Crystal  Symmetry  System  Method  Remark  Result
reaction between adsorbed H2O and one oxygen adatom giving 2 surface-bound OH species on the aluminum-terminated (110) face of Al3Ti  -  -  r2SCAN+rVV10//rev-vdW-DF2  the same calculation in rev-vdW-DF2 missed its lab check  activation energy relative to the separately adsorbed reactants 0.23 eV
Σ33 (441)[1-10] symmetric tilt grain boundary in CsCl-type NiAl  -  -  PBEsol + Landauer transport  the same calculation in r2SCAN missed its lab check on pure metals' clean boundaries  areal resistance 0.531 fΩ m²; mean electron reflectance 35.7 %; area-normalised Landauer conductance, G/A 0.6726 ×10¹⁵ S/m²
C2H2(a) → CHC(a) + H(a) on the Mo(110) facet  -  -  optB88-vdW//rev-vdW-DF2  not checked against measurements  reaction energy E_rxn, non-interacting separate adsorbates -0.01 eV
clean W(100) surface  -  one impact of a neutral 25 eV He atom, incident along the normal, on a line that passes 0.77 Å from W at the top and 1.23 Å from W 1.5 Å below the top, slab at 0 K, depths below the host's highest atom, negative above it  r2SCAN molecular dynamics  one trajectory, not a mean  r(projectile–nearest atom) at t = 37.8 fs 3.56 Å
gaseous NiCl2(NMe3)  -  -  PBE0-D3(BJ)  -  total dipole moment 5.99 D; HOMO energy, E_HOMO -7.66 eV; calculated E_LUMO − E_HOMO 4.55 eV; ZPVE 330.8 kJ/mol; S°_298 433 J/(mol K); calculated harmonic wavenumber of the strongest IR absorption band 3031 1/cm
phosphorus-doped oxide (PSG) with 1 P per 8 Si (Si32P4O74 cell)  -  reaction P-O + H2O → P-OH + H-O of one molecule with one P-O bond, at one 1.58 Å bond picked for a low transition state and for a low product, with the attacked P bonded to 4 O, and the leaving O to 1 P and 1 Si at an angle of 147° to the bond  r2SCAN on r2SCAN+rVV10 geometries  barely checked against measurements; the glass is a bond-switching model; probably about 0.2 eV too low, to judge by coupled cluster on molecules; the highest of 2 saddles; the H passes by way of another atom; a higher saddle may lie on the way  TS energy (relative to the isolated molecule and bare glass) 0.90 eV; activation barrier ΔE‡ referenced to the molecule's most stable precursor state at the bond 1.28 eV
α-cristobalite SiO2(101) with 4.9 single Si-OH groups per nm²  -  reaction Ge-O-H* + HfCl4 → Ge-O-HfCl3* + HCl (next cycle's ligand exchange; following O-H* + GeCl4 → O-GeCl3* + HCl and then O-GeCl3* + H2O → O-GeCl2(OH)* + HCl and then O-GeCl2(OH)* + H2O → O-GeCl(OH)2* + HCl and then O-GeCl(OH)2* + H2O → O-Ge(OH)3* + HCl; the grafted Ge is bonded to one O of the surface), 1.63 nm² cell  ωB97M-V//r2SCAN+rVV10  not checked against measurements  adsorption energy prior to reaction, negative for binding -1.61 eV; energy change on going from the separated reactants to the separated products -0.42 eV; reaction energy for the lowest-energy site found, between separated reactants and separated products -0.66 eV; E(adsorbed products) − E(separated reactants), before desorption -0.87 eV; E_des (product) 0.44 eV
amorphous InGaZnO4  -  Ga atom (bonded to 4 O; to 5 O without the defect; 2.86 Å from the defect) at an O vacancy holding two H (charge 0; as two H on metals; the missing O was bonded to 1 Ga and 3 Zn; nearest metals Zn at 1.7 Å, Zn at 1.9 Å, Zn at 2.5 Å, Ga at 3.1 Å and In at 3.4 Å)  r2SCAN meta-GGA  such values missed their lab check; a learned potential made the glass  ⁷¹Ga quadrupole coupling constant (C_Q) -24.2 MHz; quadrupolar asymmetry parameter ηQ 0.80
beta-Si3N4  -  magnesium-for-silicon substitution, charge -1, spin 1/2, about Cs symmetry, nucleus: Mg with 4 N at 1.93 to 2.01 Å, part of the defect, 2.01 Å from the atom with the most spin  PBEsol on HSE06 geometries  -  e²qQ/h for ²⁵Mg 7.14 MHz; atomic spin population (Voronoi partitioning) -0.001 electrons
clean Cu(111) surface  -  reaction CoCp2 → C10H9Co* + H* (by C-H scission; CoCp2 = bis(cyclopentadienyl)cobalt) at a full inhibitor layer of acetic acid (bound by AcOH → C2H3O2* + ½ H2; 6.7 per nm²), less one molecule per cell,, 1.48 nm² cell, gas at 10 Pa  transition-state theory on optB88-vdW//r2SCAN+rVV10  not checked against measurements; the inhibitors move aside, over an unknown barrier; with estimated vibrations  Arrhenius activation energy Ea with the adsorbed state as initial state, T = 250 °C 2.06 eV; log10(k/s⁻¹) from the adsorbed state at 250 °C -8.6; log10 of the reverse rate constant in s⁻¹ at 250 °C 8.3; log10 of the reaction probability at 250 °C -16.9
unsupported (001) thin film of β-phase (C2/m) Ga2O3 with a thickness of 6 cation layers  -  indexed on a 12.2 × 3.0 × 5.8 Å cell, 2×1 cell, with 4 HF taken up on each face per 37 Å² cell  r2SCAN+rVV10  not checked against measurements  mean QTAIM charge of the cations in cation plane 1 from the surface (top and bottom averaged) 2.00 e; mean QTAIM charge of the cations in cation plane 2 from the surface (top and bottom averaged) 1.95 e; mean QTAIM charge of the cations in cation plane 3 from the surface (top and bottom averaged) 1.95 e
gas-phase reaction Si(vinyl)F3 → SiF3 + vinyl  -  -  a collision-limit estimate on PBE0-D3(BJ)  not checked against measurements  log₁₀ of the upper-bound high-pressure-limit rate coefficient in s⁻¹ at 200 °C -28.9; log₁₀ of the upper-bound high-pressure-limit rate coefficient in s⁻¹ at 300 °C -20.5; log₁₀ of the upper-bound high-pressure-limit rate coefficient in s⁻¹ at 400 °C -14.7
gas-phase reaction CH3CH2SH + Si(O)(OSiH3)2 → Si(OH)(OSiH3)2(SCH2CH3)  -  second reactant: a molecular model of a silanone, which is an Si=O; surface modeled: silica  r2SCAN-D4//ωB97X-D3(BJ)  not checked against measurements  H(products) − H(reactants) at 298 K -244.8 kJ/mol
CCHC(C)CH(C)O/Ru(10-11) adsorption system  -  -  r2SCAN+rVV10//rev-vdW-DF2  the same calculation in rev-vdW-DF2 missed its lab check  ΔE_form with CH4, H2O and H2 gases as the energy reference 6.88 eV
clean silicon (001) surface with a 2×1 reconstruction  -  reaction GeH3CH3(g) → GeH2CH3* + H* (dissociative adsorption) at neighbouring atoms of two dimers in one row (bare Si and bare Si), 2.36 nm² cell  r2SCAN+rVV10  -  zero-point vibrational contribution to the activation energy out of the adsorbed precursor state -0.11 eV; zero-point correction to ETS, with the separated reactants as the zero of energy -0.09 eV; ZPE(adsorbed state before reaction) − ZPE(separated reactants) 0.02 eV
C2H5⁻ formation by electron attachment to gas-phase C2H5I with loss of a neutral iodine atom  -  parent molecule: iodoethane  PBE0-D3(BJ)//ωB97X-D3(BJ)  not checked against measurements  Eth (thermochemical, 0 K) 2.71 eV
2H-WSe2 (P63/mmc) with As on 6.25% of the Se sites (2.0×10²¹ cm⁻³)  -  bulk layered crystal, periodic array of neutral dopants, at the undoped r2SCAN+rVV10 lattice, no spin-orbit coupling  HSE06 on r2SCAN+rVV10 geometries  this method missed its lab check; the sampled k-points may miss some valleys  hole optical effective mass 0.772 m₀; ωp (unscreened) 1.90 eV
alpha-Al2O3  R-3c  interstitial Fe, charge 0, spin 1, about S6 symmetry, nucleus: Al with 6 O at 1.87 to 2.05 Å and 1 Fe at 2.13 Å, 2.13 Å from the atom with the most spin, mean of 2 alike  r2SCAN on HSE06 geometries  the isotropic part lacks core polarization  ²⁷Al isotropic hyperfine coupling constant -53.5 MHz; axial part b of the aluminum-27 hyperfine interaction (A∥ = A_iso + 2b) 0.48 MHz
bixbyite In2O3  -  bromine-for-oxygen substitution, in its lowest form at each charge  HSE06 hybrid DFT  not checked against measurements  relaxation volume for q = +3, EF at the VBM 20.8 Å3; relaxation volume at charge +3, Fermi level at the bottom of the conduction band 38.6 Å3; min. slope of formation energy vs. (001) biaxial tensile strain across orientational variants of the defect, q = +3, EF = VBM -280 meV/%; upper bound over defect orientations of the formation energy change per unit tensile biaxial strain in the (001) plane, charge +3, Fermi level at VBM -147 meV/%; strain derivative of the defect formation energy for uniaxial stress along [110] (tensile strain positive), charge state +3, EF at the VBM, minimum over defect orientations -99 meV/%; strain coefficient of the formation energy (tension positive) for uniaxial loading along [110] with free lateral relaxation, most positive over orientations, charge +3, Fermi level at EV -24 meV/%
4H-SiC  -  carbon–oxygen defect pair (C(i)–O(i)), 4H polytype, charge +1, spin 1/2, about Cs symmetry, nucleus: O with 1 C at 1.46 Å and 2 Si at 1.67 to 1.74 Å, part of the defect, 2.18 Å from the atom with the most spin  HSE06 hybrid DFT  -  ¹⁷O A-tensor eigenvalue of smallest magnitude 1.62 MHz; principal component of A(¹⁷O) with the second-largest magnitude 2.73 MHz; largest-magnitude principal value of the ¹⁷O hyperfine tensor 2.84 MHz; core-polarisation term of the isotropic ¹⁷O HFCC -0.15 MHz
HfO2:Nd (Pca2₁, 6.25% cation-site substitution, 1.56% of O sites vacant for charge balance)  -  (111) film at 0% biaxial strain, one quasi-random Hf30Nd2O63 cell  DFT (PBEsol)  not checked against measurements  mean static dielectric constant at fixed strain 23.0; out-of-plane static dielectric constant at fixed strain 22.9; mean high-frequency relative permittivity 5.10; clamped static relative permittivity along a (long axis) 20.4; static dielectric constant along b at fixed strain 24.8; static dielectric constant parallel to the polarization axis c at constant strain 23.8
the reaction IrH(PF3)4(g) + 23/2 H2O(g) → Ir(s) + 23/4 O2(g) + 4 PH3(g) + 12 HF(g)  -  -  CCSD(T) with measured sublimation enthalpies  -  ΔrH(298 K) 37.15 eV
COH(ads) → OH(ads) + C(ads) on mixed-terminated (Co/Si) CoSi2(110)  -  -  harmonic transition-state theory on RPBE//rev-vdW-DF2  the surface itself rearranges  decadic logarithm of the forward rate coefficient in s⁻¹ at 200 °C -0.9; decadic logarithm of the forward rate coefficient in s⁻¹ at 300 °C 1.4; decadic logarithm of the forward rate coefficient in s⁻¹ at 400 °C 3.0; log10 of the reverse rate coefficient in s⁻¹ per surface site at 300 °C, for unit coverages of the reacting species -4.3
gaseous FNO  -  name: nitrosyl fluoride  binary-encounter-Bethe (BEB) theory on Hartree-Fock orbitals with an ωB97M-V threshold  not checked against measurements  total electron ionization cross section at 200 eV 3.34 Å²; total electron ionization cross section at 500 eV 2.22 Å²; total electron ionization cross section at 1000 eV 1.42 Å²